When Zr3PdPtNiAl3 in P-6 is calculated with DFT-LDA (remark: doubtful: it includes the strain energy of another functional's geometry), the ΔH_mix relative to Zr3Pt2NiAl3 (P-62m) and Zr3Pd2NiAl3 (P-62m) is -1.298 meV/atom.